DFT results

With HISS, we obtain for an O vacancy near the interface of HfO2/SiO2 on Si(001) (model 2) (2.0 Å into the amorphous HfO2 from interface 3, the second interface of SiO2 with HfO2, at a site bonded to 3 Hf, Fermi level at the VBM of Si, against O2 molecules) (remark: one site in one model; the defect moves or rebonds away from this site; a lower structure may be missing; not checked against measurements) a formation energy (charge +2) of 2.84 eV. With r²SCAN+rVV10, we obtain for a free-standing (110) film of 6 cation layers cut from rutile (P42/mnm) TiO2 (2×1 cell, bare, doped with 1 Mg for Ti and 1 O vacancy per 38 Å² cell, dopants in the second cation layer) (remark: this method missed its lab check) a segregation energy from the film's middle (negative if favorable) of 0.096 eV per Mg.